Computed values

Sb substituting for Zn (site 1 of 5) in MgZn5SSe5 [Cm] (1 in 15) was studied in GGA-PBEsol, where its ΔE_sub equals 2.86 eV.
Within rVV10, ZrSn2S4Se2 [C2/m] (remark: without LO-TO splitting) is found to have an ω_max(Γ) of 304 1/cm.
Within HSE, the (001) surface of KMnO4 [Pnma] (11.1 Å film) is found to have a conduction band minimum below the vacuum level of 5.22 eV.
Within vdW-DF3-opt1, a (100)-oriented slab of NbIr2Cu (film thickness ca. 8 Å, Miller indices {110} in the underlying tetragonal lattice, Ag substitution at the outermost Cu positions) is found to have a near-Fermi-level density of states (DOS, window half-width ≈ 0.2 eV) of 0.828 states/eV per atom.
the NiAu4Zn3(110) surface [P4/mmm] (11.1-Å-thick slab) was studied in AM05, where its near-Fermi-level density of states (DOS, window half-width ≈ 0.2 eV) equals 0.383 states/eV per atom.
Within HSE, a neutral Ge vacancy in Sr4GeSeI2 [P2/m] (32-atom cell) (remark: doubtful: the k-mesh, or the interpolation on it, may be too coarse) is found to have a calculated largest energy gap near the Fermi level of 0.565 eV.
A V(Pd) (q = 0) center in TiNbPdZn [P4mm] (32-atom supercell, referenced to the pure elements) was studied in HSE (remark: doubtful: it includes the strain energy of another functional's geometry), where its ΔE_f equals 2.49 eV.
the orthorhombic ytterbium fluoride(010) surface (6.8-Å-thick slab) was studied in GGA-PBEsol, where its work function Φ equals 8.25 eV.
Within r²SCAN, Au8CuSn2 [C2/m] is found to have an average distance d_avg from Au to the 9 nearest atoms of 2.871 Å.
Within BEEF-vdW, the CeCoGe(100) surface [P4/nmm] (4.1-Å-thick slab) (remark: doubtful: it includes the strain energy of another functional's geometry) is found to have a surface energy of 1.13 J m-2.
Within GGA-PBEsol, a Cr(Ge) center in Fe3Ge [Fm-3m] (sublattice concentration 1/8) (remark: doubtful) is found to have a ΔE_sub of 0.80 eV.
Within N12, the Ti3SiC(001) surface [Pnma] (5.9-Å-thick slab) is found to have a near-Fermi-level density of states (DOS, window half-width ≈ 0.2 eV) of 1.153 states/eV per atom.
Within GGA-PBEsol, a Be(Al) center (site 1 of 3) in ordered In0.125Ga0.5Al0.375As [Pm] (sublattice concentration 1/6) is found to have a ΔE_sub of 0.94 eV.
Measurements on FeCl3 (R-3) find an ordered moment of 4.3 μB (for Fe, 4.2 K). Within HSE06+D3(BJ), ferric chloride [P1] is found to have a calculated largest energy gap near the Fermi level of 3.263 eV, a calculated energy gap between occupied and unoccupied states of 3.263 eV and a highest spin moment of any atom of 3.955 Bohr magnetons.
Within GAM, the LiBaGaP2(100) surface [C2/m] (10.8-Å-thick slab) is found to have a conduction band minimum below the vacuum level of 2.69 eV.
Within optB88-vdW, a Bi(Mo) center (site 2 of 3) in TiMo3S2Se6 [P3m1] (sublattice concentration 1/12) is found to have a near-Fermi-level density of states (DOS, window half-width ≈ 0.4 eV) of 0.306 states/eV per atom.
Ti2V2C3 [C2/m] was studied in PET-OMat-S (machine-learned potential), where its cell volume per atom equals 10.9 A^3/atom.
Within HISS, the LaPtGe3(100) surface [P2/m] (12.7-Å-thick slab) is found to have a work function Φ of 4.23 eV.
A Te(Ag) (q = 0) center in AgTl3Te2 [P2_1/c] (24-atom supercell, referenced to the pure elements) was studied in AM05 (remark: doubtful: it includes the strain energy of another functional's geometry), where its ΔE_f equals 0.64 eV.
Within r2SCAN+rVV10, a Mo(V) center in Nb6VAl [Pm-3] (sublattice concentration 1/4) is found to have a ΔE_sub of -0.17 eV.
KNaCdPbS4 [C2] was studied in TPSSh, where its optical absorption threshold at 10 per micron equals 2.624 eV, its R at 589 nm equals 19.92 %, its n(589 nm) equals 2.612, its extinction coefficient at 589 nm equals 0.003, its n(193 nm) equals 2.055 and its extinction coefficient at 193 nm equals 1.253.
Within GGA-PBEsol, the In2AlAs3(10-10) surface [P-3m1] (6.8-Å-thick slab) is found to have a work function Φ of 4.23 eV.
A Ti(Mn) center in YMnB4 [Pbam] (sublattice concentration 1/8) was studied in GGA-PBEsol, where its near-Fermi-level density of states (DOS, window half-width ≈ 0.4 eV) equals 0.285 states/eV per atom, its electron spin polarization in an energy window around E_F equals 11.48 %, its total spin moment per cell equals 4.838 Bohr magnetons and its highest spin moment of any atom equals 0.983 Bohr magnetons.
Within BEEF-vdW, the Zr2S3(010) surface [C2/m] (10.7-Å-thick slab) (remark: doubtful: it includes the strain energy of another functional's geometry) is found to have a surface energy of 0.70 J m-2.
Within HSE, LiMnCl3 [R-3] (remark: doubtful) is found to have an orientationally averaged effective hole mass (harmonic average) of 1.986 m₀.
Within HSE, the NbCoGe(100) surface [Pnma] (9.4-Å-thick slab) is found to have a work function Φ of 4.72 eV.
ZrTaW2C4 [P2_1/m] was studied in r²SCAN, where its near-Fermi-level density of states (DOS, window half-width ≈ 0.4 eV) equals 0.237 states/eV per atom.
AgSbTe [C2/m] was studied in GGA-PBEsol, where its bulk modulus B equals 40 GPa.
Within AM05, Se substituting for O (6-fold site) in Cs2CaCd2O4 [C2/m] (1 in 12) (remark: doubtful: it includes the strain energy of another functional's geometry) is found to have a ΔE_sub of 1.65 eV.
Se substituting for O in Sr3NiPbO6 [R-3c] (1 in 24) was studied in HSEsol, where its calculated largest energy gap near the Fermi level equals 1.810 eV, its calculated energy gap between occupied and unoccupied states equals 1.810 eV, its total spin moment per cell equals 8 Bohr magnetons and its highest spin moment of any atom equals 1.696 Bohr magnetons.
A Cd(Zn) center in Mg6IrZn [I4/mmm] (sublattice concentration 1/9) was studied in GGA-PBEsol, where its ΔE_sub equals 0.07 eV.
Within GGA-PBEsol, the (001) surface of YPd4Sb2 [P42/mnm] (4.3 Å film) is found to have a work function Φ of 4.64 eV.